First-principles data

crystal, space group, case, functional, result, experiment
HfB, Cmcm, -, PBE, density 12.08 g/cm³; energy above competing phases 44 meV/atom; cohesive energy 7.04 eV/atom; states at Fermi level 0.48 per eV per atom, "HfB (cubic, Fm-3m): density 12.8 g/cm³"
monoclinic NaNiO2, -, -, r²SCAN+rVV10, density 4.89 g/cm³; cohesive energy 4.38 eV/atom, density 4.72 g/cm³ (monoclinic low-temperature form)
praseodymium ruthenium silicide PrRu3Si2, "P6/mmm, no. 191", -, PBE, density 8.28 g/cm³; energy above competing phases 101 meV/atom; states at Fermi level 1.01 per eV per atom, -
Cs3Bi intermetallic, "Fm-3m, no. 225", -, r²SCAN, density 4.91 g/cm³; energy above competing phases -95 meV/atom; cohesive energy 1.58 eV/atom, density 4.92 g/cm³ (β)
cesium tantalum sulfide CsTaS3, "Cmc21, no. 36", spin-restricted, r²SCAN, density 4.40 g/cm³; cohesive energy 4.87 eV/atom, -
bismuth titanium oxide Bi4Ti3O12, "Pc, no. 7", -, r²SCAN, density 7.94 g/cm³; energy above competing phases -17 meV/atom; cohesive energy 5.30 eV/atom, "Bi4Ti3O12 (phase not stated): density 7.85 g/cm³ (298 K, orthorhombic crystals)"
Mo(OH)3, "P-1, no. 2", -, r²SCAN+rVV10, density 4.24 g/cm³; energy above competing phases 69 meV/atom; cohesive energy 4.39 eV/atom, -
rhombohedral TiF3, "R-3c, no. 167", -, r²SCAN, density 3.09 g/cm³; energy above competing phases -180 meV/atom; cohesive energy 5.48 eV/atom, "density 3 g/cm³ (powder), cohesive energy 5.36 eV per atom (heats of formation)"
Co3ZnAl2, P-3m1, -, r²SCAN, density 7.26 g/cm³; energy above competing phases 56 meV/atom; cohesive energy 4.12 eV/atom; states at Fermi level 0.26 per eV per atom, -
yttrium rhodium aluminum boride Y5Rh9Al2B2, "R-3m, no. 166", -, r²SCAN, density 8.24 g/cm³; energy above competing phases -3 meV/atom; cohesive energy 5.87 eV/atom; states at Fermi level 0.29 per eV per atom, -
calcium manganese nitride CaMn2N2, "P-3m1, no. 164", -, r²SCAN+rVV10, density 4.74 g/cm³; energy above competing phases 18 meV/atom; cohesive energy 4.53 eV/atom, -
Ba3BiO, Pm-3m, -, PBE, density 6.43 g/cm³; energy above competing phases 39 meV/atom; cohesive energy 3.75 eV/atom; states at Fermi level 0.58 per eV per atom, -
Sr2Fe3As4, P2/c, -, r²SCAN, density 5.46 g/cm³; cohesive energy 3.88 eV/atom; states at Fermi level 0.123 per eV per atom, -
lutetium tin niobium oxide LuSn2NbO6, "R-3, no. 148", -, r²SCAN, density 7.08 g/cm³; cohesive energy 5.83 eV/atom, -
YPdGa2 intermetallic, "Cmcm, no. 63", -, PBE, density 7.41 g/cm³; energy above competing phases -39 meV/atom; cohesive energy 4.10 eV/atom; states at Fermi level 0.42 per eV per atom, -
orthorhombic CsSnBr3, -, -, r²SCAN+rVV10, density 4.30 g/cm³; energy above competing phases 0 meV/atom; cohesive energy 3.09 eV/atom, -
calcium lanthanum bismuth oxide Ca2LaBiO6, "P21, no. 4", -, PBE, density 5.86 g/cm³; energy above competing phases -32 meV/atom; cohesive energy 5.34 eV/atom, -
Th3B2C3, "P2/m, no. 10", -, r²SCAN, density 9.66 g/cm³; energy above competing phases 3 meV/atom; cohesive energy 7.17 eV/atom; states at Fermi level 0.30 per eV per atom, density 9.94 g/cm³ (from unit cell)
Ca3BiI3, Pm-3m, -, r²SCAN+rVV10, density 4.57 g/cm³; energy above competing phases 10 meV/atom; cohesive energy 3.52 eV/atom, -
Tl3(CO3)Cl, "Cm, no. 8", -, PBEsol, density 7.03 g/cm³, -
potassium vanadium oxide KVO3, "C2/m, no. 12", -, r²SCAN+U, density 2.51 g/cm³; energy above competing phases 38 meV/atom, "KVO3 (orthorhombic, Pbcm): density 2.848 g/cm³ (calculated from measured cell, X-ray density)"
TlFe2VS4, Cm, -, r²SCAN+rVV10, density 4.21 g/cm³; cohesive energy 4.38 eV/atom, -
YOsGa2, P63/mmc, -, r²SCAN, density 9.14 g/cm³; cohesive energy 4.89 eV/atom; states at Fermi level 0.60 per eV per atom, -
lanthanum molybdenum selenide LaMo6Se8, "R-3, no. 148", -, PBE, density 6.99 g/cm³; energy above competing phases 25 meV/atom; cohesive energy 4.96 eV/atom; states at Fermi level 0.61 per eV per atom, -